crystal; system; functional; remark; result
nitrided SiO2 on 4H-SiC(11-20); "Si dangling bond (backed by two C and one N) (charge 0; spin moment 1 μB; 0.7 Å into the 4H-SiC from the interface; nearest its centre are Si at 0.0 Å, N at 1.8 Å and C at 1.9 Å) in a stack"; PBEsol on HSE06 geometries; "atoms' shifts narrowly missed their lab check; one small model of the interface"; "change in initial-state N 1s binding energy caused by the defect at one atom 3.4 Å from its centre 0.00 eV; change in initial-state O 1s binding energy caused by the defect at one atom 3.5 Å from its centre -0.01 eV; defect-induced C 1s core-level binding energy shift (initial-state approximation, mean of 2 atoms at 3.5 Å from the defect centre) 0.01 eV; change in initial-state C 1s binding energy caused by the defect at one atom 3.6 Å from its centre 0.02 eV"
junction of amorphous HfO2 and amorphous SiO2 between TiN(001) slabs with its oxygen content raised by 1.7 atoms per square nanometer; "interstitial F (1.8 Å into the amorphous HfO2 from the electrode's outer plane; nearest its centre are F at 0.0 Å, Ti at 2.0 Å and Hf at 2.1 Å) in a stack"; PBEsol on r²SCAN geometries; "atoms' shifts narrowly missed their lab check; one small model of the interface; includes a wider rearrangement of the stack"; "change in initial-state N 1s binding energy caused by the defect at one atom 2.9 Å from its centre -0.01 eV; change in initial-state O 1s binding energy caused by the defect at one atom 3.0 Å from its centre 0.00 eV; change in initial-state N 1s binding energy caused by the defect at one atom 3.1 Å from its centre -0.23 eV; change in initial-state Hf 4f binding energy caused by the defect at one atom 3.1 Å from its centre -0.36 eV; defect-induced O 1s core-level binding energy shift (initial-state approximation, mean of 2 atoms at 3.2 Å from the defect centre) -0.16 eV; change in initial-state Ti 2p binding energy caused by the defect at one atom 3.2 Å from its centre 0.07 eV"
Si3N4 on the polar faces of GaN; "Ga dangling bond (backed by three N) (charge -1; 0.5 Å into the GaN from the interface at the Ga face (0001) of GaN; nearest its centre are Ga at 0.0 Å, N at 2.0 Å and N at 2.0 Å) in a stack"; PBEsol on HSE06 geometries; "atoms' shifts narrowly missed their lab check; one small model of the interface; the defect has rebonded away from its first site"; "change in initial-state N 1s binding energy caused by the defect at one atom 3.1 Å from its centre -0.48 eV; defect-induced Ga 2p core-level binding energy shift (initial-state approximation, mean of 2 atoms at 3.2 Å from the defect centre) -0.29 eV; change in Ga 2p binding energy on introducing the defect (initial-state model, 4-atom average for the lower-valued of 2 kinds of site 3.3 Å from the defect centre) -0.26 eV; initial-state ΔBE(Ga 2p) due to the defect (single atom, higher ΔBE of 2 site types 3.3 Å from defect center) -0.20 eV; defect-induced N 1s BE shift without final-state effects (one atom 3.4 Å from the defect center, lower signed value of the 2 site types there) -0.88 eV; initial-state ΔBE(N 1s) due to the defect (single atom, higher ΔBE of 2 site types 3.4 Å from defect center) -0.25 eV"